DFT results

r2SCAN predicts that Cs2CuMnI2Cl4 [Fmmm] (remark: doubtful: the cell and its end members may not have kept one structure) has an energy of mixing from Cs2CuMnCl6 and Cs2CuMnI6 in the I4/mmm structure of 20.73 meV/atom.
TM gives Cs2CuMnI3Cl3 [Fmm2, #42] (remark: doubtful: it includes the strain energy of another functional's geometry) an energy of mixing from Cs2CuMnCl6 and Cs2CuMnI6 in the I4/mmm structure of 28.91 meV/atom.